Relaxed structures from a DFT study of Mo on Si's site at the 30° Shockley partial in Si (Fd-3m)

They can include metastable forms and reference structures, such as a clean host or a free molecule. Learned potentials proposed many of the starting structures, and made any amorphous part.

The defect in the dipole's cell (MoSi575), relaxed in r2SCAN:
576
Lattice="20.5541 -18.8822 0.9265 19.5229 18.8822 -0.7957 0 0 15.3992" pbc="T T T"
Si 11.989 9.024 -0.317
Si 27.57 9.821 -0.265
Si 25.389 6.668 -0.167
Si 25.365 9.018 -0.183
Si 14.229 9.807 -0.206
Si 14.25 12.176 -0.193
Si 16.554 3.531 -0.079
Si 23.241 3.527 -0.056
Si 16.501 5.887 -0.149
Si 23.179 5.88 -0.118
Si 18.727 6.666 -0.12
Si 18.706 9.023 -0.141
Si 20.93 9.806 -0.136
Si 20.936 12.162 -0.112
Si 16.493 12.949 -0.126
Si 23.156 12.949 -0.137
Si 16.548 15.31 -0.061
Si 23.188 15.305 -0.074
Si 21.032 2.74 -0.034
Si 18.79 16.104 -0.03
Si 12.381 -0.411 0.143
Si 18.933 -0.395 0.093
Si 25.788 -0.368 0.113
Si 14.554 0.388 0.074
Si 21.143 0.387 0.083
Si 28.07 0.423 0.141
Si 19.058 -2.748 0.188
Si 12.423 -2.778 0.266
Si 25.797 -2.724 0.281
Si 28.079 -6.674 0.409
Si 10.288 -6.032 0.432
Si 10.283 -3.724 0.434
Si 30.305 -5.86 0.508
Si 30.296 -3.478 0.462
Si 8.049 -6.728 0.553
Si 5.873 -2.773 0.665
Si 32.556 -2.757 0.729
Si 5.944 -0.392 0.842
Si 3.777 0.408 0.931
Si 32.568 -0.419 1.058
Si 39.525 -0.41 1.06
Si 37.33 0.403 1.088
Si 4.058 2.762 1.156
Si 6.327 3.527 1.24
Si 6.373 5.891 1.318
Si 33.108 3.61 1.403
Si 30.894 2.86 1.492
Si 33.138 5.955 1.464
Si 8.623 6.642 1.52
Si 28.708 6.706 1.61
Si 28.693 9.048 1.633
Si 10.871 9.834 1.582
Si 9.182 -0.623 1.714
Si 10.95 2.692 1.681
Si 13.136 5.877 1.682
Si 26.513 5.887 1.745
Si 15.354 9.029 1.732
Si 24.255 9.798 1.749
Si 13.175 3.514 1.765
Si 26.572 3.533 1.804
Si 19.847 5.88 1.814
Si 15.367 6.666 1.759
Si 22.064 6.662 1.805
Si 22.039 9.015 1.786
Si 17.587 9.808 1.78
Si 24.253 12.147 1.77
Si 17.601 12.168 1.802
Si 19.831 12.952 1.821
Si 17.686 2.743 1.869
Si 24.371 2.74 1.868
Si 19.905 3.525 1.876
Si 19.878 15.31 1.888
Si 22.105 16.105 1.874
Si 15.605 -0.399 2.046
Si 22.309 -0.398 1.995
Si 11.244 0.366 2.039
Si 17.813 0.391 2.012
Si 24.526 0.387 1.968
Si 17.952 -16.11 2.08
Si 20.182 -15.316 2.069
Si 20.237 -12.956 2.144
Si 20.191 -3.531 2.12
Si 15.73 -2.752 2.131
Si 22.41 -2.75 2.129
Si 22.469 -12.172 2.164
Si 15.823 -12.148 2.19
Si 15.824 -9.8 2.222
Si 22.493 -9.809 2.197
Si 18.041 -9.019 2.188
Si 24.728 -9.026 2.246
Si 18.021 -6.667 2.179
Si 24.732 -6.656 2.23
Si 13.572 -5.903 2.241
Si 20.24 -5.885 2.173
Si 13.53 -3.55 2.192
Si 26.969 -3.473 2.235
Si 29.383 -0.215 2.168
Si 11.388 -9.062 2.344
Si 26.968 -5.853 2.309
Si 9.167 -2.883 2.324
Si 29.206 -2.605 2.34
Si 29.196 -9.858 2.405
Si 11.376 -6.724 2.367
Si 31.435 -6.667 2.467
Si 6.941 -5.956 2.495
Si 6.958 -3.618 2.54
Si 33.678 -5.893 2.637
Si 33.705 -3.516 2.691
Si 7.248 0.365 2.691
Mo 31.601 0.957 2.743
Si 35.975 -2.783 2.788
Si 2.703 -0.408 2.849
Si 0.51 0.4 2.895
Si 36.174 -0.42 2.964
Si 34.019 0.47 3.122
Si 7.474 2.704 3.148
Si 34.175 2.835 3.336
Si 32.029 6.712 3.413
Si 9.746 3.429 3.537
Si 29.817 3.62 3.497
Si 9.751 5.821 3.479
Si 29.81 5.958 3.521
Si 11.989 9.025 3.534
Si 11.987 6.644 3.58
Si 14.225 9.819 3.64
Si 27.583 9.81 3.579
Si 14.321 2.735 3.731
Si 27.664 2.74 3.74
Si 16.497 5.882 3.701
Si 23.188 5.879 3.727
Si 18.723 6.664 3.729
Si 25.399 6.67 3.675
Si 18.706 9.022 3.707
Si 25.37 9.021 3.663
Si 20.93 9.806 3.712
Si 14.239 12.193 3.654
Si 20.942 12.164 3.734
Si 23.165 12.95 3.71
Si 16.483 12.959 3.724
Si 21.037 2.74 3.81
Si 16.548 3.525 3.772
Si 23.246 3.525 3.785
Si 16.528 15.321 3.794
Si 23.21 15.308 3.77
Si 18.769 16.107 3.82
Si 18.971 -0.395 3.927
Si 25.597 -0.397 3.93
Si 21.179 0.388 3.91
Si 27.803 0.374 3.856
Si 21.266 -16.115 3.985
Si 16.881 -15.291 4.03
Si 23.511 -15.322 4.014
Si 19.064 -2.749 4.033
Si 12.23 -0.428 4.048
Si 14.445 0.385 3.953
Si 23.571 -12.963 4.091
Si 16.914 -12.939 4.102
Si 19.137 -12.163 4.079
Si 19.147 -9.807 4.111
Si 21.371 -9.028 4.118
Si 21.357 -6.672 4.106
Si 16.905 -5.891 4.105
Si 23.583 -5.894 4.137
Si 16.855 -3.538 4.055
Si 23.541 -3.538 4.075
Si 12.417 -2.774 4.123
Si 25.764 -2.747 4.115
Si 25.814 -12.189 4.159
Si 12.506 -9.837 4.237
Si 25.841 -9.822 4.184
Si 14.712 -9.03 4.159
Si 14.694 -6.68 4.153
Si 28.081 -9.043 4.302
Si 28.091 -6.663 4.26
Si 10.245 -5.913 4.288
Si 10.225 -3.552 4.296
Si 30.338 -3.464 4.301
Si 8.046 -6.726 4.402
Si 30.328 -5.85 4.364
Si 5.913 -2.793 4.506
Si 32.612 -2.745 4.642
Si 6.123 -0.431 4.629
Si 3.913 0.391 4.733
Si 39.435 -0.403 4.916
Si 32.874 -0.414 4.988
Si 37.222 0.405 4.966
Si 30.75 0.52 5.019
Si 4.077 2.754 4.994
Si 6.341 3.518 5.072
Si 6.381 5.886 5.158
Si 33.103 3.636 5.287
Si 33.123 5.969 5.331
Si 30.911 2.835 5.406
Si 8.628 6.642 5.364
Si 10.873 9.834 5.434
Si 10.924 2.678 5.546
Si 13.128 5.866 5.535
Si 28.709 6.694 5.481
Si 28.693 9.04 5.488
Si 13.161 3.498 5.619
Si 26.506 5.893 5.598
Si 15.361 6.661 5.607
Si 22.066 6.661 5.649
Si 15.352 9.026 5.576
Si 22.039 9.014 5.633
Si 17.586 9.806 5.626
Si 24.254 9.795 5.597
Si 24.249 12.144 5.623
Si 17.603 12.167 5.644
Si 17.691 2.743 5.713
Si 24.353 2.74 5.722
Si 19.908 3.525 5.722
Si 26.548 3.541 5.651
Si 19.849 5.88 5.66
Si 19.834 12.953 5.663
Si 19.883 15.311 5.725
Si 22.112 16.107 5.71
Si 17.839 0.391 5.832
Si 24.477 0.388 5.844
Si 17.933 -16.113 5.94
Si 20.168 -15.321 5.922
Si 15.64 -0.4 5.851
Si 22.273 -0.401 5.864
Si 28.836 -0.434 5.868
Si 20.227 -12.962 5.996
Si 15.818 -12.152 6.046
Si 22.458 -12.178 6.016
Si 22.481 -9.819 6.047
Si 18.037 -9.023 6.042
Si 18.016 -6.67 6.034
Si 20.235 -5.889 6.025
Si 13.536 -3.555 6.04
Si 20.184 -3.534 5.971
Si 15.735 -2.754 5.972
Si 22.403 -2.754 5.98
Si 11.094 0.347 5.989
Si 15.82 -9.803 6.076
Si 24.714 -9.043 6.098
Si 24.706 -6.683 6.079
Si 13.576 -5.908 6.082
Si 26.9 -3.542 6.082
Si 11.387 -9.068 6.167
Si 11.379 -6.731 6.167
Si 26.938 -5.902 6.158
Si 29.136 -2.753 6.171
Si 29.199 -9.857 6.254
Si 31.442 -6.667 6.325
Si 6.935 -5.959 6.348
Si 9.143 -2.873 6.302
Si 6.941 -3.622 6.417
Si 33.685 -5.902 6.509
Si 33.727 -3.533 6.583
Si 2.748 -0.404 6.634
Si 7.089 0.393 6.641
Si 35.982 -2.764 6.659
Si 0.546 0.4 6.689
Si 36.106 -0.395 6.892
Si 9.141 -0.62 6.956
Si 33.898 0.451 6.997
Si 7.445 2.723 7.016
Si 34.154 2.804 7.173
Si 9.744 5.826 7.332
Si 32.019 6.731 7.278
Si 9.731 3.439 7.392
Si 29.829 3.564 7.393
Si 29.82 5.919 7.389
Si 11.984 6.643 7.431
Si 11.992 9.022 7.383
Si 27.571 9.815 7.421
Si 16.503 5.886 7.547
Si 25.389 6.669 7.527
Si 25.364 9.017 7.513
Si 14.231 9.806 7.492
Si 14.256 12.173 7.506
Si 14.336 2.734 7.578
Si 27.647 2.766 7.584
Si 16.556 3.529 7.618
Si 23.234 3.527 7.639
Si 23.179 5.88 7.578
Si 18.729 6.665 7.577
Si 18.707 9.023 7.555
Si 20.93 9.805 7.561
Si 20.936 12.163 7.583
Si 23.155 12.948 7.559
Si 16.496 12.952 7.571
Si 16.554 15.312 7.638
Si 23.187 15.305 7.621
Si 21.026 2.739 7.662
Si 18.795 16.105 7.667
Si 21.276 -16.117 7.825
Si 12.384 -0.411 7.843
Si 18.931 -0.396 7.789
Si 25.59 -0.405 7.787
Si 14.559 0.387 7.774
Si 21.139 0.386 7.773
Si 27.776 0.418 7.763
Si 16.858 -15.309 7.891
Si 23.52 -15.327 7.852
Si 23.575 -12.967 7.934
Si 19.128 -12.171 7.931
Si 16.847 -3.534 7.907
Si 23.53 -3.541 7.927
Si 19.056 -2.75 7.885
Si 16.905 -12.953 7.957
Si 25.819 -12.198 8.004
Si 19.143 -9.814 7.962
Si 25.841 -9.83 8.033
Si 14.706 -9.028 8.012
Si 21.368 -9.033 7.969
Si 14.684 -6.679 8.007
Si 21.353 -6.676 7.957
Si 16.896 -5.888 7.958
Si 23.579 -5.898 7.988
Si 12.425 -2.779 7.965
Si 25.754 -2.756 7.973
Si 12.489 -9.808 8.095
Si 28.083 -6.67 8.112
Si 10.288 -6.034 8.13
Si 10.284 -3.725 8.132
Si 28.08 -9.05 8.153
Si 8.049 -6.732 8.244
Si 30.321 -5.852 8.215
Si 30.323 -3.463 8.169
Si 5.871 -2.772 8.36
Si 32.593 -2.716 8.506
Si 5.94 -0.391 8.532
Si 3.772 0.409 8.619
Si 39.53 -0.407 8.74
Si 37.337 0.401 8.779
Si 32.803 -0.37 8.949
Si 4.057 2.762 8.852
Si 6.327 3.526 8.938
Si 6.373 5.89 9.017
Si 33.107 3.617 9.138
Si 33.13 5.955 9.177
Si 8.623 6.641 9.219
Si 30.901 2.872 9.344
Si 28.694 6.728 9.31
Si 28.685 9.065 9.328
Si 10.874 9.831 9.282
Si 9.18 -0.623 9.412
Si 10.95 2.692 9.38
Si 13.137 5.874 9.381
Si 26.503 5.899 9.449
Si 15.359 9.022 9.428
Si 24.254 9.798 9.447
Si 13.176 3.512 9.464
Si 26.545 3.546 9.514
Si 19.847 5.879 9.513
Si 15.37 6.661 9.456
Si 22.065 6.662 9.504
Si 22.039 9.016 9.484
Si 17.59 9.806 9.477
Si 24.252 12.148 9.468
Si 17.606 12.165 9.498
Si 19.835 12.951 9.518
Si 17.687 2.743 9.569
Si 24.349 2.744 9.571
Si 19.905 3.524 9.577
Si 19.884 15.309 9.585
Si 22.109 16.105 9.572
Si 15.612 -0.398 9.748
Si 22.268 -0.401 9.709
Si 28.822 -0.385 9.723
Si 11.243 0.366 9.737
Si 17.822 0.392 9.716
Si 24.465 0.39 9.694
Si 17.959 -16.115 9.782
Si 20.184 -15.319 9.767
Si 20.236 -12.962 9.844
Si 20.182 -3.535 9.822
Si 15.732 -2.752 9.832
Si 22.398 -2.754 9.833
Si 15.819 -12.152 9.898
Si 22.466 -12.18 9.863
Si 15.821 -9.804 9.926
Si 22.484 -9.82 9.896
Si 18.037 -9.023 9.89
Si 24.717 -9.043 9.946
Si 18.017 -6.67 9.881
Si 24.707 -6.681 9.929
Si 13.573 -5.901 9.941
Si 20.234 -5.889 9.874
Si 13.532 -3.548 9.892
Si 26.899 -3.533 9.938
Si 11.385 -9.056 10.048
Si 26.938 -5.896 10.01
Si 9.166 -2.883 10.022
Si 29.124 -2.716 10.025
Si 30.888 0.613 9.968
Si 29.198 -9.859 10.106
Si 11.375 -6.719 10.069
Si 31.448 -6.67 10.169
Si 6.94 -5.955 10.187
Si 6.956 -3.617 10.235
Si 33.697 -5.91 10.347
Si 33.741 -3.543 10.409
Si 7.242 0.364 10.387
Si 36.008 -2.776 10.496
Si 2.71 -0.407 10.54
Si 0.52 0.399 10.583
Si 36.285 -0.42 10.702
Si 34.125 0.386 10.792
Si 7.472 2.703 10.847
Si 34.199 2.765 11.002
Si 32.028 6.723 11.122
Si 9.745 3.428 11.236
Si 29.791 3.723 11.229
Si 9.75 5.818 11.178
Si 29.789 6.032 11.238
Si 11.991 9.021 11.233
Si 11.987 6.641 11.279
Si 14.231 9.802 11.34
Si 27.576 9.826 11.276
Si 14.322 2.735 11.432
Si 27.658 2.77 11.437
Si 16.498 5.882 11.401
Si 23.184 5.882 11.431
Si 18.725 6.664 11.429
Si 25.394 6.674 11.382
Si 18.707 9.022 11.407
Si 25.367 9.026 11.365
Si 20.931 9.806 11.412
Si 14.254 12.168 11.353
Si 20.943 12.164 11.434
Si 16.493 12.947 11.425
Si 23.165 12.95 11.41
Si 21.034 2.741 11.515
Si 16.549 3.524 11.473
Si 23.24 3.527 11.494
Si 16.547 15.306 11.493
Si 23.21 15.308 11.47
Si 18.785 16.103 11.522
Si 18.975 -0.393 11.642
Si 21.184 0.39 11.64
Si 27.718 0.405 11.627
Si 21.272 -16.116 11.683
Si 16.88 -15.311 11.732
Si 23.514 -15.323 11.713
Si 19.066 -2.747 11.739
Si 12.23 -0.427 11.747
Si 25.545 -0.396 11.658
Si 14.446 0.386 11.653
Si 16.916 -12.954 11.802
Si 23.573 -12.964 11.791
Si 19.136 -12.169 11.778
Si 19.146 -9.812 11.811
Si 21.369 -9.031 11.818
Si 21.353 -6.674 11.807
Si 16.907 -5.887 11.807
Si 23.578 -5.897 11.839
Si 16.856 -3.535 11.758
Si 23.531 -3.54 11.78
Si 12.417 -2.772 11.822
Si 25.751 -2.747 11.828
Si 25.815 -12.19 11.859
Si 12.51 -9.827 11.942
Si 25.841 -9.823 11.885
Si 14.715 -9.023 11.861
Si 14.696 -6.674 11.855
Si 28.082 -9.045 12.003
Si 28.091 -6.665 11.959
Si 10.243 -5.907 11.989
Si 10.224 -3.548 11.996
Si 30.341 -3.458 12.004
Si 8.041 -6.714 12.099
Si 30.329 -5.847 12.055
Si 5.914 -2.795 12.206
Si 32.629 -2.738 12.327
Si 6.12 -0.432 12.329
Si 3.909 0.39 12.435
Si 30.949 0.605 12.429
Si 39.497 -0.41 12.629
Si 33.007 -0.409 12.697
Si 37.311 0.397 12.677
Si 4.076 2.753 12.695
Si 6.341 3.516 12.773
Si 6.381 5.885 12.859
Si 30.94 2.87 13.046
Si 33.14 3.612 12.953
Si 33.145 5.951 13.019
Si 8.628 6.64 13.064
Si 10.872 9.834 13.13
Si 10.922 2.678 13.245
Si 13.127 5.865 13.235
Si 28.689 6.749 13.188
Si 28.683 9.079 13.192
Si 13.16 3.498 13.319
Si 26.505 5.897 13.304
Si 15.362 6.658 13.309
Si 15.354 9.022 13.28
Si 22.038 9.016 13.335
Si 17.588 9.803 13.328
Si 24.253 9.797 13.3
Si 24.248 12.146 13.325
Si 17.607 12.163 13.349
Si 17.691 2.745 13.417
Si 24.358 2.742 13.427
Si 19.908 3.527 13.427
Si 26.551 3.541 13.365
Si 19.848 5.881 13.362
Si 22.065 6.663 13.353
Si 19.837 12.95 13.367
Si 19.888 15.308 13.43
Si 22.116 16.106 13.415
Si 29.027 -0.338 13.484
Si 17.836 0.394 13.539
Si 17.955 -16.118 13.638
Si 20.18 -15.317 13.623
Si 15.638 -0.398 13.554
Si 22.305 -0.394 13.597
Si 24.523 0.393 13.608
Si 20.235 -12.959 13.696
Si 22.464 -12.173 13.716
Si 15.828 -12.148 13.741
Si 22.487 -9.812 13.747
Si 18.042 -9.019 13.741
Si 18.021 -6.666 13.735
Si 20.24 -5.884 13.728
Si 13.536 -3.551 13.74
Si 20.19 -3.529 13.676
Si 15.735 -2.751 13.673
Si 22.411 -2.748 13.691
Si 11.091 0.348 13.688
Si 15.826 -9.799 13.775
Si 24.721 -9.033 13.798
Si 24.718 -6.669 13.778
Si 13.577 -5.902 13.783
Si 26.926 -3.509 13.781
Si 11.388 -9.059 13.868
Si 11.38 -6.723 13.868
Si 26.951 -5.879 13.855
Si 29.159 -2.689 13.855
Si 29.198 -9.859 13.954
Si 31.44 -6.667 14.019
Si 9.142 -2.871 14.003
Si 6.935 -5.958 14.051
Si 6.941 -3.621 14.12
Si 33.692 -5.921 14.194
Si 33.734 -3.561 14.251
Si 35.991 -2.779 14.349
Si 2.761 -0.405 14.349
Si 7.085 0.392 14.343
Si 0.564 0.398 14.41
Si 36.181 -0.417 14.579
Si 9.138 -0.619 14.658
Si 33.986 0.389 14.718
Si 7.444 2.721 14.717
Si 34.169 2.758 14.855
Si 29.825 3.613 15.002
Si 9.743 5.826 15.032
Si 32.035 6.73 14.96
Si 9.73 3.438 15.092
Si 29.827 5.953 15.06
Si 11.983 6.645 15.13
Si 14.334 2.735 15.278
Si 27.683 2.743 15.275
Si 21.28 -16.116 15.529
Si 16.858 -15.317 15.58
Si 23.522 -15.326 15.555
Si 23.576 -12.966 15.635
Si 19.132 -12.169 15.628
Si 16.848 -3.532 15.608
Si 23.564 -3.519 15.63
Si 16.911 -12.957 15.651
Si 25.818 -12.198 15.704
Si 19.15 -9.81 15.661
Si 25.84 -9.829 15.732
Si 14.711 -9.023 15.708
Si 21.375 -9.024 15.669
Si 14.686 -6.674 15.705
Si 21.368 -6.665 15.657
Si 16.898 -5.885 15.657
Si 23.597 -5.879 15.689
Si 12.498 -9.808 15.788
Si 28.077 -9.051 15.852
